DFT results

| Formula | Symmetry | Case | Theory | Bulk modulus [GPa] |
|---|---|---|---|---|
| orthorhombic Pb3STe2 | Immm | - | PET-OMat-S (machine-learned potential) | 43 |
| tetragonal La2Ru3CoAl4 | P-4m2 | on the lattice of La2Ru3CoGa4 | PET-OMat-S (machine-learned potential) | 99 |
| cubic CsHg | Pm-3m | - | MACE-MPA-0 (machine-learned potential) | 5 |
| triclinic Ca2CrN3 | P-1 | - | MACE-MPA-0 (machine-learned potential) | 81 |